Formula  Space group  Case  Method  Remark  Result
monoclinic HfO2  P21/c  N on O's site next to N on O's site, in its lowest form at each charge  r2SCAN  not checked against measurements  lowest principal value of the elastic dipole (positive if it expands the crystal) (charge +4, Fermi level at the valence band top) 2.5 eV; middle principal value of the elastic dipole (positive if it expands the crystal) (charge +4, Fermi level at the valence band top) 12.6 eV; highest principal value of the elastic dipole (positive if it expands the crystal) (charge +4, Fermi level at the valence band top) 18.6 eV
wurtzite AlN  -  Zn substitutional on Al complexed with a Mg substitutional on Al (ZnAl–MgAl), in its lowest form at each charge  DD-r2SCAN  not checked against measurements  lowest principal value of the elastic dipole (positive if it expands the crystal) (charge -1, Fermi level at the valence band top) 1.7 eV; middle principal value of the elastic dipole (positive if it expands the crystal) (charge -1, Fermi level at the valence band top) 18.1 eV; highest principal value of the elastic dipole (positive if it expands the crystal) (charge -1, Fermi level at the valence band top) 18.4 eV
wurtzite GaN  P6_3mc, hexagonal  Cd substitutional on Ga complexed with a Be substitutional on Ga (CdGa–BeGa), in its lowest form at each charge  DD-r2SCAN  not checked against measurements  lowest principal value of the elastic dipole (positive if it expands the crystal) (charge -1, Fermi level at the valence band top) -0.7 eV; middle principal value of the elastic dipole (positive if it expands the crystal) (charge -1, Fermi level at the valence band top) 2.5 eV; highest principal value of the elastic dipole (positive if it expands the crystal) (charge -1, Fermi level at the valence band top) 5.4 eV
α-quartz SiO2  P3221  F on O's site next to Hf on Si's site, in its lowest form at each charge  DD-r2SCAN  not checked against measurements  lowest principal value of the elastic dipole (positive if it expands the crystal) (charge -1, Fermi level at the valence band top) 2.0 eV; middle principal value of the elastic dipole (positive if it expands the crystal) (charge -1, Fermi level at the valence band top) 5.3 eV; highest principal value of the elastic dipole (positive if it expands the crystal) (charge -1, Fermi level at the valence band top) 14.0 eV